First-principles data

La2S2Te (P-3m1), on the lattice of Nd2S2Te | PBE | CBM effective mass 0.62 m₀
Y3InS3Se3 (R3m) | PBE+D3(BJ) | CBM effective mass 0.61 m₀
LiCdAsO4 (I-4) | PBEsol | CBM effective mass 0.46 m₀
rhombohedral MgZn$_5$O$_6$ (R3) | BLYP | CBM effective mass 0.20 m₀
monoclinic La$_2$ScAlO$_6$ (P2$_1$/c) | PBEsol | CBM effective mass 2.34 m₀
Ba3SrZr2O8 (Amm2) | mBJ (remark: doubtful) | CBM effective mass 0.64 m₀
orthorhombic ordered Zr$_{0.5}$Ti$_{0.5}$O$_2$ (Cmmm), +0.5% (001) biaxial strain | LDA (remark: doubtful) | CBM effective mass 0.87 m₀
monoclinic La$_2$YLuO$_6$ (Pm) | PBE (remark: doubtful) | CBM effective mass 1.70 m₀
trigonal ordered InSe$_{0.5}$S$_{0.5}$ (P$\bar{3}$m1), (0001) plane strained biaxially by +1%, remaining dimensions unchanged | PBEsol+D3(BJ) | CBM effective mass 0.08 m₀
cubic ZrI$_4$ (P$\bar{4}$3m), +1% (001) biaxial strain | rev-vdW-DF2 (remark: doubtful) | CBM effective mass 1.84 m₀
Li2CdSnS4 (Pmn21), +3.6% biaxial strain in the (001) plane | PBEsol | CBM effective mass 0.24 m₀
Cu2GaAlO4 (P-3m1) | PBEsol | CBM effective mass 0.54 m₀